Simulation summary

Formula; Symmetry; Method; Wavelength of the dip in reflectivity [nm]; dip reflectance [%]
NbFe4Au; F-43m; r2SCAN; 460; 50
Ag3InY4; R-3m; r2SCAN; 460; 38